Calculated properties

formula & symmetry & theory & remark & formation energy referenced to the R3 phases of InGa$_5$N$_6$ and InAl$_5$N$_6$ [meV per atom] \\
\hline
triclinic InAl$_3$Ga$_2$N$_6$ & P1 & GGA-PBE & doubtful: it includes the strain energy of another functional's geometry & 1.362 \\